Calculated properties

According to r2SCAN+rVV10, a sheet of SnHfO3 (R-3) (1 layer) has a formation energy of -2.81 eV/atom.